an Tl atom dissolved interstitially in amorphous Si3N4 (charge q = +1, average of all cells) was studied in r²SCAN (remark: a learned potential made the glass; the guest binds to a flaw of the glass in some cells), where its Bader charge of thallium (Tl) at the beginning of the diffusion hop equals 0.64 e, its initial-state total magnetic moment for migration equals 0 μ_B, its dNN(Tl) in the initial state of migration equals 2.50 angstrom and its host strain energy at the start of the migration path equals 0.36 eV.